formula & space group & case & observed & functional & remark & top optical phonon [cm⁻¹] \\
\hline
orthorhombic Al$_{2}$ZrO$_{5}$ & Cmcm, #63 & - & - & HISS & without LO-TO splitting & 883 \\
orthorhombic ordered Sn$_{0.5}$Ge$_{1.5}$C$_{3}$ & Imm2, #44 & - & - & PET-MAD-S 1.6 (machine-learned potential) & without LO-TO splitting & 1061 \\
Sc2LiGa2 & P4/mbm & - & - & SevenNet-l3i5 (machine-learned potential) & doubtful: it relaxed to a cell whose proportions differ from the given one's by over 8%; without LO-TO splitting & 254 \\
trigonal NaBaVF$_{6}$ & P312, #149 & - & - & GGA-PBEsol & without LO-TO splitting & 518 \\
Pb2CdSnTe4 & R-3m & - & - & GGA-PBEsol & without LO-TO splitting & 129 \\
trigonal Ag$_{3}$In$_{2}$ & P$\bar{3}$m1, #164 & - & - & GGA-PBEsol & without LO-TO splitting & 170 \\
C6H4N2Se & P21/c & at 1.5 GPa & - & HSE06+D3(BJ) & without LO-TO splitting & 3248 \\
tetragonal LaAu$_{2}$O$_{4}$ & I4$_{1}$/a, #88 & - & - & SevenNet-l3i5 (machine-learned potential) & without LO-TO splitting & 497 \\
tetragonal Rb$_{2}$PbBr$_{2}$I$_{2}$ & I4/mmm, #139 & - & - & vdW-DF3-opt2 & without LO-TO splitting & 130 \\
trigonal Al$_{6}$As$_{5}$Sb & P3m1, #156 & - & - & GGA-PBEsol & without LO-TO splitting & 381 \\
trigonal ordered Mg$_{0.5}$Hg$_{0.5}$S & P3m1, #156 & - & - & MACE-MPA-0+D3(BJ) (machine-learned potential) & without LO-TO splitting & 322 \\
UCr2 & Imma & - & - & SevenNet-0 (machine-learned potential) & without LO-TO splitting & 367 \\
monoclinic ScSbSe$_{3}$ & P2$_{1}$/m, #11 & - & - & SevenNet-l3i5+D3(BJ) (machine-learned potential) & without LO-TO splitting & 255 \\
orthorhombic TiNbMo$_{3}$Al$_{3}$ & Pmm2, #25 & - & - & PET-OMat-S (machine-learned potential) & without LO-TO splitting & 344 \\
tetragonal Cs$_{2}$VBr$_{4}$I$_{2}$ & I4/mmm, #139 & - & - & SevenNet-l3i5 (machine-learned potential) & without LO-TO splitting & 218 \\
Co2Sn3Pb & Pn-3m & - & - & PET-OMat-S (machine-learned potential) & without LO-TO splitting & 171 \\
alpha-Li$_{3}$N & - & +2% biaxial strain parallel to (0001), zero out-of-plane strain & - & AM05 & without LO-TO splitting & 674 \\
tetragonal CFN & I4mm, #107 & - & - & PET-MAD-S 1.6+D3(BJ) (machine-learned potential) & without LO-TO splitting & 2401 \\
orthorhombic TiNi$_{5}$Cu$_{10}$ & Cmmm, #65 & - & - & EAM (force field) & without LO-TO splitting & 343 \\
MgPb3S4 & R-3m & - & - & PET-OMAD-S (machine-learned potential) & without LO-TO splitting & 278 \\
tetragonal Pd$_{5}$GeP & P4/mmm, #123 & - & - & GGA-PBEsol & without LO-TO splitting & 348 \\
tetragonal RuCuCo$_{2}$Al$_{4}$ & I4/mmm, #139 & - & - & PET-OMat-S (machine-learned potential) & without LO-TO splitting & 374 \\
gray As & R$\bar{3}$m, #166 & uniaxial ε_[1$\bar{1}$00] = +2%, ε$_{⊥}$ = 0 & unstrained As (R-3m): highest zone-centre phonon 257 cm⁻¹ (A1g mode, crystalline As, Raman spectroscopy) & LDA & without LO-TO splitting & 232 \\
CoPd5 & R32 & - & - & GGA-PBEsol & without LO-TO splitting & 239 \\